compound & symmetry & case & functional & remark & result \\
\hline
Ba$_2$GaSnAs(010) slab & P2$_1$/m, no. 11 & film 9.2 angstroms in thickness & HSE & - & VBM depth below vacuum 3.3 eV \\
CsAgTeCl$_6$(11$\bar{2}$0) slab & P312, no. 149 & film 3.5 angstroms in thickness & HSE & doubtful: it includes the strain energy of another functional's geometry & E$_{surf}$ 0.2 J/m^2 \\
Y$_2$PtIn(110) slab & P4/mmm, no. 123 & film 10.0 angstroms in thickness & r²SCAN & - & mean distance to the closest neighbouring atom 2.961 Å; film thickness t from the outermost nuclear positions 7.574 Å; shortest nearest-neighbor distance 2.798 Å \\
ZrS$_3$ & P2$_1$/m, no. 11 & magnesium replacing zirconium (MgZr), sublattice concentration 1/8 & LDA & doubtful: it includes the strain energy of another functional's geometry & substitution energy 4.6 eV \\
Sr$_2$Pd$_2$Ga & Fdd2, no. 43 & - & HSE & - & electronic DOS in a window of about ±0.2 eV centered on the Fermi energy 0.433 states/eV per atom \\
Ca$_2$Mg$_5$Y(100) slab & I4/mmm, no. 139 & film 10.7 angstroms in thickness & HSE & - & electronic DOS in a window of about ±0.2 eV centered on the Fermi energy 0.573 states/eV per atom \\
Nb$_3$Ru & Pm$\bar{3}$n, no. 223 & - & TM & - & electronic DOS in a window of about ±0.4 eV centered on the Fermi energy 0.753 states/eV per atom \\
Ni3Sn-type Ti$_3$In & - & molybdenum replacing titanium (MoTi), sublattice concentration 1/18 & HSE & - & substitution energy 0.2 eV \\
NbPtGe(010) slab & P2$_1$/m, no. 11 & film 7.8 angstroms in thickness & r²SCAN & - & work function φ 4.6 eV \\
Ni$_8$Al(001) slab & I4/mmm, no. 139 & film 3.5 angstroms in thickness & r²SCAN & - & work function φ 4.9 eV \\
SrHI & - & selenium replacing iodine (SeI) in a sheet, sublattice concentration 1/8 & SevenNet-l3i5 (machine-learned potential) & - & substitution energy 0.8 eV \\
PbSnS$_2$ & - & thin film exposing the (10$\bar{1}$0) face, parent-cubic {211} orientation, thickness of about 8 Å, with replacement of the outermost lead by strontium & N12-SX & - & electron affinity 2.5 eV \\
VTe$_5$ & Cmcm, no. 63 & - & BEEF-vdW & doubtful & spin polarization P close to the Fermi level 45.59 % \\
ZrSe$_3$ & P2$_1$/m, no. 11 & zinc replacing selenium (ZnSe) (site 2 of 3), sublattice concentration 1/24 & r²SCAN+rVV10 & - & lattice parameter a 5.299 Å; length of lattice vector b 3.769 Å; lattice parameter c 9.462 Å; change in cell volume per atom -2.339 % \\
SrY$_2$Ag$_2$Al$_7$ & C2/m, no. 12 & neutral silver-site vacancy (VAg), 36-atom supercell & r²SCAN+SOC & - & electronic DOS in a window of about ±0.4 eV centered on the Fermi energy 0.408 states/eV per atom \\
Mg$_2$Pd$_3$Sb(10$\bar{1}$0) slab & P$\bar{3}$m1, no. 164 & film 7.8 angstroms in thickness & GGA-PBEsol & - & electronic DOS in a window of about ±0.2 eV centered on the Fermi energy 0.393 states/eV per atom \\
Ge$_2$N$_2$O & Cmc2$_1$, no. 36 & platinum replacing germanium (PtGe), sublattice concentration 1/12 & r²SCAN+rVV10 & - & calculated width of the largest electronic gap close to E$_F$ 0.988 eV; calculated highest occupied to lowest unoccupied eigenvalue gap 0.754 eV \\
VZnGa2 & I-4m2 & (100) surface, 3.6 Å film & PET-OMat-S (machine-learned potential) & - & E$_{surf}$ 1.4 J/m^2 \\
YNb$_2$O$_6$(010) slab & C2/m, no. 12 & film 3.8 angstroms in thickness & SevenNet-0 (machine-learned potential) & - & E$_{surf}$ 0.6 J/m^2 \\
LaYAl$_2$(110) slab & P4/mmm, no. 123 & film 15.5 angstroms in thickness & r²SCAN+rVV10 & - & work function φ 3.0 eV \\
ordered Hf$_{0.5}$Ti$_{0.5}$Al$_{1.875}$Ga$_{0.125}$ & P1, no. 1 & middle dopant pair & GGA-PBEsol & - & electronic DOS in a window of about ±0.4 eV centered on the Fermi energy 0.430 states/eV per atom; pair interaction energy E$_{int}$ (negative values indicate attraction) 0.003 eV \\
Li3TaO4 & C2/m & (010) surface, 7.6 Å film & LDA & doubtful: it includes the strain energy of another functional's geometry & E$_{surf}$ 1.8 J/m^2 \\
Ba$_3$Ru$_2$O$_8$ & R$\bar{3}$m, no. 166 & - & PBEsol+DMFT & - & highest long-lived on-site d-electron moment in the paramagnetic (PM) phase 0.706 μ_B; maximum instantaneous local moment of a d shell 1.560 μ_B \\
NbNiSi & P4/nmm & (100) surface, 8.8 Å film & MS-B86bl & - & electronic DOS in a window of about ±0.2 eV centered on the Fermi energy 0.904 states/eV per atom \\
MgSn4Se5 & C2/m & Bi substituting for Sn (site 2 of 2), 1 in 12 & r²SCAN+rVV10 & - & electronic DOS in a window of about ±0.4 eV centered on the Fermi energy 0.176 states/eV per atom \\
Co$_2$Ni$_3$Cu(0001) slab & P$\bar{3}$m1, no. 164 & film 18.2 angstroms in thickness & r²SCAN+rVV10 & - & work function φ 4.9 eV \\
Y$_5$P$_4$S(100) slab & I4/m, no. 87 & film 8.8 angstroms in thickness & HISS & - & calculated band-gap energy 0.0 eV \\
BaCaZnSb$_2$ & Cmc2$_1$, no. 36 & tellurium replacing antimony (TeSb) (8-fold site), sublattice concentration 1/12 & PBEsol+D3 & doubtful: it includes the strain energy of another functional's geometry & substitution energy -0.4 eV \\
PtPd$_2$Te$_3$Se$_3$ & P3m1, no. 156 & - & PET-OMat-S (machine-learned potential) & without LO-TO splitting & highest optical phonon frequency at Γ 202 cm⁻¹ \\
Zr$_3$TaSe$_7$Te & Cm, no. 8 & neutral native zirconium interstitial ($\mathrm{Zr_{i}}$), 36-atom supercell & BEEF-vdW & - & electronic DOS in a window of about ±0.4 eV centered on the Fermi energy 0.358 states/eV per atom \\
HgZnC4N4S4 & P1 & P substituting for S, 1 in 8 & HSE & doubtful & calculated width of the largest electronic gap close to E$_F$ 1.929 eV \\
Mg$_3$Y$_3$PdCu$_2$(10$\bar{1}$0) slab & P$\bar{6}$2m, no. 189 & film 19.2 angstroms in thickness & r²SCAN & - & mean distance to the closest neighbouring atom 2.810 Å; film thickness t from the outermost nuclear positions 17.78 Å; shortest nearest-neighbor distance 2.678 Å \\